First-principles data

compound  case  theory  remark  log10 of the rate per empty site in s⁻¹ for gas-phase reactant at 1 Torr crossing the barrier at 25 °C  log10 of the rate per empty site in s⁻¹ for gas-phase reactant at 1 Torr crossing the barrier at 250 °C  log10 of the rate per empty site in s⁻¹ for gas-phase reactant at 1 Torr crossing the barrier at 600 °C  lg(k/s⁻¹) at 25 °C, reactant already adsorbed  lg(k/s⁻¹) at 250 °C, reactant already adsorbed  lg(k/s⁻¹) at 600 °C, reactant already adsorbed
β-Si3N4(0001) with 6.0 NH2 and 6.0 NH per nm²  etch step (*N)2(*NH)Si(NH2) + SF4(g) → (*N)2(*NH)SiF + SF3(NH2)(g) (SF4 replacing NH2), 1.50 nm² cell  transition-state theory on ωB97M-V//r²SCAN+rVV10  r2SCAN+rVV10 missed its lab check on barriers  -17.3  -10.0  -5.9  -12.4  -2.2  3.2